ZrSnO4 (space group Pca21), wavelength: 193, thickness: 1200, diameter: 40, bias: 3, gap: HSE06, bands: semilocal | a photodiode's simulation (drift-diffusion, with HSE06's gap and AMSET on r2SCAN's bands) | photodiode bandwidth: 10.26 GHz | quantum efficiency at 193 nm: 100 % | bandwidth-efficiency product: 10.26 GHz | saturation current density: 1960.5 A/cm²
tetragonal scheelite BiVO4 (space group I41/a), (001) surface | r2SCAN+D4 | ionization energy: 7.47 eV
GeBr₂Cl₂ (space group F-43m, #216) | r2SCAN+rVV10 | net moment: 0.00 μB/atom
AlMoO₃ (space group P2₁/m, #11) | HSE06 with independent particles | Abbe number on HSE06's bands: 18.8 | electronic permittivity by independent particles on HSE06's bands: 3.93 | absorption coefficient at 193 nm on HSE06's bands: 4.27 per μm